Q: What does DFT (r2SCAN) give for In₇Pt₄La₃(001) (C2/m)?
A: The adsorption energy of whole H2O in r2SCAN is -0.96 eV.